Computed values

At the GGA-PBE level, Ga3Al3Sb3Bi2As (#8) shows a volume per atom of 29.9 Å³/atom.

At the GGA-PBEsol level, LiF shows a static εr of 9.4. Experimentally, it has a static permittivity of 8.9 (cubic).